Computed values

## α-alumina, Pd substitutional on Al, charge 0, spin 1/2, about C1 symmetry, nucleus: O with 3 Al at 1.87 to 2.02 Å and 1 Pd at 2.01 Å, 2.01 Å from the atom with the most spin, mean of 3 alike
DFT-HSE06 results
net p spin on the atom (in its PAW sphere): 0.018 electrons

## HfZrO4 in Pc, Ga on Hf's site next to a vacancy of O, polar orthorhombic phase, Hf and Zr in alternate (001) planes, charge -2, spin 1/2, on the O site with 2 Hf and 1 Zr at a mean 2.11 Å, about C1 symmetry, nucleus: O with 2 Zr at 2.10 to 2.15 Å and 1 Hf at 2.14 Å, 4.08 Å from the atom with the most spin
DFT-HSE06 results
net p spin on the atom (in its PAW sphere): 0.008 electrons

## polar orthorhombic hafnium oxide in Pca21, orthorhombic, complex formed by a Zr substitutional on Hf and a native O interstitial, charge +1, spin 1/2, about C1 symmetry, nucleus: O with 3 Hf at 2.12 to 2.21 Å and 1 Zr at 2.30 Å, 2.55 Å from the atom with the most spin
DFT-HSE06 results
remark: this charge is never the stable one; the electron may be partly the host's own
net p spin on the atom (in its PAW sphere): 0.013 electrons

## wurtzite gallium nitride in P63mc, hexagonal, Ir substitutional on Ga, charge +1, spin 1/2, about Cs symmetry, nucleus: N with 3 Ga at 1.94 to 1.99 Å and 1 Ir at 1.99 Å, 1.99 Å from the atom with the most spin, mean of 2 alike
DFT-HSE06 results
net p spin on the atom (in its PAW sphere): 0.071 electrons

## wurtzite aluminum nitride, complex formed by a B substitutional on Al and a C substitutional on N, charge +2, spin 1/2, about Cs symmetry, nucleus: N with 1 C at 1.53 Å and 3 Al at 1.88 to 2.02 Å, 1.53 Å from the atom with the most spin
DFT-HSE06 results
net p spin on the atom (in its PAW sphere): 0.042 electrons

## magnesium oxide in Fm-3m, cubic, vanadium substitutional on Mg, charge 0, spin 3/2, about Oh symmetry, nucleus: O with 5 Mg at 2.08 to 2.11 Å and 1 V at 2.14 Å, 2.14 Å from the atom with the most spin, mean of 6 alike
DFT-HSE06 results
net p spin on the atom (in its PAW sphere): 0.010 electrons

## zinc-blende boron nitride, complex formed by a S substitutional on N and a vacancy on the N sublattice, charge +1, spin 1/2, about Cs symmetry, nucleus: N with 4 B at 1.54 to 1.56 Å, 3.15 Å from the atom with the most spin, mean of 2 alike
DFT-HSE06 results
remark: a lower, rearranged state exists
net p spin on the atom (in its PAW sphere): 0.012 electrons

## baddeleyite (zirconia), complex formed by a Hf substitutional on Zr and a Mg substitutional on Zr, charge -1, spin 1/2, about C1 symmetry, nucleus: O with 2 Zr at 1.99 to 2.02 Å and 1 Mg at 2.14 Å, 2.77 Å from the atom with the most spin
DFT-HSE06 results
remark: this charge is never the stable one
net p spin on the atom (in its PAW sphere): 0.020 electrons